Computed values

PtPd₃Si₃Ge in #9 was studied in DFT-r2SCAN, where its mean distance from Si to its 8 nearest neighbours equals 2.611 Å and its mean distance from Ge to its 8 nearest neighbours equals 2.618 Å.